First-principles data

- Fe [Im-3m], cleavage through a sheet of Pd on Fe sites in the (110) plane, 4.55 Pd per nm² or 1 per 4 primitive cells of the plane, neutral cell, cut between atomic planes 1.97 Å apart: r2SCAN on rescaled PBEsol geometries (remark: the same calculation in PBEsol missed its lab check) change in the relaxed work of separation per Pd atom (its segregation energy from the crystal to the new surface, negative if it embrittles) -0.65 eV, relative change in the relaxed work of separation (from the pure crystal's) -8.9 %